Within RPBE, interstitial B at the Σ11 (113)[1-10] symmetric tilt grain boundary in fluorite CoSi2 (1.07 solute atoms per nm²) (remark: not checked against measurements) is found to have a segregation energy from the same sort of site in bulk CoSi2 (negative if bound) (most stable site) of -1.48 eV.